Simulation summary

At the r2SCAN level, orthorhombic scandium gold silicide (Sc<sub>5</sub>Au<sub>2</sub>Si<sub>2</sub>) in Cmce shows a reflectance (450 nm) of 42 %, a reflectance (550 nm) of 48 %, a reflectance (633 nm) of 51 % and a reflectance (650 nm) of 50 %.

At the r2SCAN level, tetragonal SrMgCuSn<sub>2</sub> intermetallic in I-4m2 shows a reflectance (450 nm) of 47 %, a reflectance (550 nm) of 50 %, a reflectance (633 nm) of 45 % and a reflectance (650 nm) of 44 %.

According to r2SCAN, Pd2Pt4Bi in C2/m has a reflectance (450 nm) of 61 %, a reflectance (550 nm) of 65 %, a reflectance (633 nm) of 66 % and a reflectance (650 nm) of 67 %.

At the r2SCAN level, Sc4Cd3Al in P4/mmm shows a reflectance (450 nm) of 46 %, a reflectance (550 nm) of 51 %, a reflectance (633 nm) of 54 % and a reflectance (650 nm) of 55 %.

At the r2SCAN level, Fe3GaGe2 in P6/mmm shows a reflectance (450 nm) of 49 %, a reflectance (550 nm) of 53 %, a reflectance (633 nm) of 53 % and a reflectance (650 nm) of 52 %.

According to r2SCAN, rhombohedral Sc<sub>4</sub>PtCu<sub>2</sub>Al intermetallic in R-3m has a reflectance (450 nm) of 42 %, a reflectance (550 nm) of 46 %, a reflectance (633 nm) of 50 % and a reflectance (650 nm) of 51 %.

According to r2SCAN, monoclinic Ta<sub>2</sub>NbZn intermetallic in P2<sub>1</sub>/m has a reflectance (450 nm) of 50 %, a reflectance (550 nm) of 52 %, a reflectance (633 nm) of 58 % and a reflectance (650 nm) of 59 %.

At the r2SCAN level, tetragonal HfNiAu intermetallic in I4mm shows a reflectance (450 nm) of 46 %, a reflectance (550 nm) of 46 %, a reflectance (633 nm) of 43 % and a reflectance (650 nm) of 42 %.

According to r2SCAN, YIrSi3 in I4mm has a reflectance (450 nm) of 55 %, a reflectance (550 nm) of 53 %, a reflectance (633 nm) of 56 % and a reflectance (650 nm) of 56 %.

According to r2SCAN, tetragonal Sr<sub>2</sub>Ag<sub>3</sub>GaAl<sub>4</sub> intermetallic in P-4m2 has a reflectance (450 nm) of 50 %, a reflectance (550 nm) of 68 %, a reflectance (633 nm) of 69 % and a reflectance (650 nm) of 67 %.

At the r2SCAN level, WGaAl4 in P6322 shows a reflectance (450 nm) of 57 %, a reflectance (550 nm) of 59 %, a reflectance (633 nm) of 54 % and a reflectance (650 nm) of 54 %.

At the r2SCAN level, monoclinic Hf<sub>3</sub>Cu<sub>2</sub>Al<sub>4</sub> intermetallic in C2/m shows a reflectance (450 nm) of 44 %, a reflectance (550 nm) of 46 %, a reflectance (633 nm) of 50 % and a reflectance (650 nm) of 50 %.

According to r2SCAN, Ir3InAl2 in P4/mmm has a reflectance (450 nm) of 43 %, a reflectance (550 nm) of 45 %, a reflectance (633 nm) of 47 % and a reflectance (650 nm) of 47 %.

At the r2SCAN level, hexagonal Ti<sub>3</sub>Co<sub>2</sub>Zn<sub>3</sub> intermetallic in P-62m shows a reflectance (450 nm) of 51 %, a reflectance (550 nm) of 58 %, a reflectance (633 nm) of 56 % and a reflectance (650 nm) of 56 %.

At the r2SCAN level, hexagonal PdPtAl intermetallic in P6<sub>3</sub>/mmc shows a reflectance (450 nm) of 55 %, a reflectance (550 nm) of 59 %, a reflectance (633 nm) of 61 % and a reflectance (650 nm) of 62 %.

According to r2SCAN, orthorhombic La<sub>2</sub>NiIr<sub>2</sub> intermetallic in Immm has a reflectance (450 nm) of 54 %, a reflectance (550 nm) of 55 %, a reflectance (633 nm) of 57 % and a reflectance (650 nm) of 58 %.

At the r2SCAN level, La4InAl3 in R-3m shows a reflectance (450 nm) of 67 %, a reflectance (550 nm) of 59 %, a reflectance (633 nm) of 58 % and a reflectance (650 nm) of 60 %.

At the r2SCAN level, orthorhombic Zr<sub>6</sub>AgIn<sub>5</sub> intermetallic in Cmmm shows a reflectance (450 nm) of 45 %, a reflectance (550 nm) of 44 %, a reflectance (633 nm) of 46 % and a reflectance (650 nm) of 47 %.

At the r2SCAN level, orthorhombic Mg<sub>5</sub>NiAg<sub>6</sub> intermetallic in Immm shows a reflectance (450 nm) of 73 %, a reflectance (550 nm) of 68 %, a reflectance (633 nm) of 78 % and a reflectance (650 nm) of 79 %.

At the r2SCAN level, rhombohedral Pt<sub>2</sub>AlSn<sub>4</sub> intermetallic in R-3m shows a reflectance (450 nm) of 66 %, a reflectance (550 nm) of 64 %, a reflectance (633 nm) of 61 % and a reflectance (650 nm) of 61 %.

According to r2SCAN, orthorhombic yttrium silicide (Y<sub>6</sub>Si<sub>5</sub>) in Ibam has a reflectance (450 nm) of 49 %, a reflectance (550 nm) of 47 %, a reflectance (633 nm) of 49 % and a reflectance (650 nm) of 49 %.

At the r2SCAN+rVV10 level, tetragonal yttrium indium selenide (Y<sub>5</sub>InSe<sub>4</sub>) in I4/m shows a reflectance (450 nm) of 35 %, a reflectance (550 nm) of 38 %, a reflectance (633 nm) of 41 % and a reflectance (650 nm) of 42 %.

At the r2SCAN level, CuTi4S8 in R-3m shows a reflectance (450 nm) of 31 %, a reflectance (550 nm) of 38 %, a reflectance (633 nm) of 38 % and a reflectance (650 nm) of 39 %.

According to r2SCAN, tetragonal YB<sub>2</sub>C<sub>2</sub> in I4/mcm has a reflectance (450 nm) of 27 %, a reflectance (550 nm) of 21 %, a reflectance (633 nm) of 24 % and a reflectance (650 nm) of 24 %.